Simulation summary

| Crystal | Symmetry | Case | Method | Remark | Result | observed |
|---|---|---|---|---|---|---|
| Al8Te2Se3S3 | Cm | -2.25% biaxial strain in the (100) plane | rev-vdW-DF2 | - | cell volume per atom 25 A^3/atom | - |
| PbZnSe2 | R-3m | on the lattice of PbZnS2 | DFT-PBEsol | - | mean distance to the closest neighbouring atom 2.657 Å; mean bond length between the Se site and its 3 nearest neighbours 2.573 Å | - |
| RbLiCd2Cl6 | P4/mmm | at 3 GPa | PW91 | - | average electron effective mass 0.25 m₀ | - |
| AgNi2Sn | Fm-3m | - | SevenNet-l3i5 (machine-learned potential) | - | cell volume per atom 15 A^3/atom | - |
| ScGaN2 | P4/mmm | - | SevenNet-l3i5 (machine-learned potential) | - | cell volume per atom 11 A^3/atom | - |
| WMoSSe3 | P3m1 | +2% biaxial strain in the (0001) plane | CHGNet 0.3.0+D3(BJ) (machine-learned potential) | - | cell volume per atom 20 A^3/atom | - |
| Li2FeNi3O8 | R-3m | -1.5% uniaxial strain along [0001] | DFT-PBEsol | doubtful | calculated bandgap 0.0 eV | - |
| Ti3W3Ru7 | R3m | - | BLYP | - | D(E) averaged from about 0.4 eV below to about 0.4 eV above EF 1.190 states/eV per atom | - |
| Hg2ZnTe3 | Imm2 | +2% uniaxial strain along [010] | DFT (LDA) | - | cell volume per atom 32 A^3/atom | - |
| TiSiC2 | P3m1 | - | DFT-r2SCAN | doubtful: it includes the strain energy of another functional's geometry | formation energy from the elements -0.3 eV per atom | - |
| Bi2Sb2SeTe5 | Cm | - | PET-OMAD-S (machine-learned potential) | - | cell volume per atom 32 A^3/atom | - |
| zincblende aluminum monophosphide | - | -1.6% uniaxial strain along [110] | B3LYP | - | calculated Eg^dir 4.627 eV | unstrained AlP (F-43m): smallest direct gap = 3.6 eV (298 K) |
| HfZrTi2O8 | C2/m | -1% biaxial strain in the (100) plane | DFT-PBE | doubtful | average electron effective mass 0.92 m₀ | - |
| Rb2Sn2O5 | P4/mmm | - | SevenNet-0 (machine-learned potential) | - | cell volume per atom 17 A^3/atom | - |
| tricopper phosphide (Cu3P) | P-3m1 | - | DFT-PBE | - | D(E) averaged from about 0.2 eV below to about 0.2 eV above EF 0.213 states/eV per atom | - |
| K4Bi3 | Cmcm | - | DFT-PBEsol | - | cell volume per atom 42 A^3/atom | - |
| nickel(IV) oxide (NiO2) | - | 2D form, +1.5% biaxial strain in its plane | PET-MAD-S 1.6 (machine-learned potential) | - | lowest zone-center optical phonon frequency (negative if imaginary) 515.0 cm⁻¹ | - |
| SnSeTe | R3m | on the lattice of MoSeTe | PBE+D3(BJ) | - | mean distance to the closest neighbouring atom 2.809 Å; mean bond length between the Sn site and its 6 nearest neighbours 2.912 Å | - |
| HfTiZr2S8 | C222 | -1.5% biaxial strain in the (100) plane | PET-OMat-S (machine-learned potential) | - | E_strained − E_unstrained 2.272 meV per atom; half-trace of the in-plane stress tensor (compression negative) -1.032 GPa | - |
| TaNiSi2 | Pmn2_1 | - | MACE-MPA-0 (machine-learned potential) | - | formation energy from the elements -0.4 eV per atom | - |
| HgZn3S3Se | P3m1 | +3% uniaxial strain along [1-100] | RPBE | - | hole eff. mass (directional harmonic avg.) 0.379 m₀ | - |
| HgMnFeO4 | Pc | - | DFT-r2SCAN | - | maximum local spin moment 4.040 μ_B | - |
| ZnRuP2 | R3m | - | PET-OMat-S (machine-learned potential) | - | C11 108.3 GPa; C12 103.8 GPa; C13 73.24 GPa; C33 99.41 GPa; C44 0.63 GPa | - |
| WMoTe4 | - | 2D form, -2% biaxial strain in its plane | DFT-PBEsol | - | mean distance to the closest neighbouring atom 2.697 Å; thickness d from the bottommost to the topmost atom 3.675 Å; minimum distance from Te to its nearest neighbors 2.696 Å; distance from Te to its farthest first-shell neighbor 2.702 Å | - |